L12 Pd$_{3}$Sn [Pm-3m], nickel substituting for palladium (Ni$_{Pd}$), 1/24 substitution by HSE06 hybrid DFT (remark: doubtful: it includes the strain energy of another functional's geometry) → substitutional energy 0.90 eV
intermetallic Pt$_{2}$CuAl$_{3}$ [P-4m2], neutral aluminum on the platinum site (Al$_{Pt}$) (next to 6 Al and 2 Cu), 24-atom host supercell by HSE06 hybrid DFT → average DOS within approximately ±0.4 eV of the Fermi level 0.341 states/eV per atom
intermetallic ScWCr$_{4}$ [F-43m] by MACE-MPA-0 (machine-learned potential) → incompressibility 165 GPa
intermetallic V$_{4}$MoCr$_{3}$ [Pmmm], cobalt substituting for chromium (Co$_{Cr}$) (14-fold site), 1/12 substitution by vdW-DF2 → average DOS within approximately ±0.4 eV of the Fermi level 0.876 states/eV per atom